DFT results

δ-MoN (P63mc); PBE+D2; DOS within ~0.4 eV of E_F: 0.388 states/eV per atom